{"compound": "O-deficient orthorhombic Pca2_1 ZrO2 with uncompensated vacancies on 3.12% of the O sites", "system": "biaxially strained (+2%) (001) film, Zr32O62 cell, single-domain reversal with O anions crossing the cation planes, through the Pbcm structure", "method": "r²SCAN+rVV10", "remark": "this method missed its lab check; real films switch at far lower fields", "intrinsic switching field from the maximum slope of the energy path, forward [MV/cm]": 11.3, "Ec (intrinsic, max. path slope, backward) [MV/cm]": 11.2}